PBE run on VTiNbO₆ [Cm], +3% biaxial strain in (001), no Poisson relaxation finished: magnetization M = 0.22 μB per atom
PET-OMAD-S (machine-learned potential) run on InAlS3 [P63/mmc] finished: B0 = 82 GPa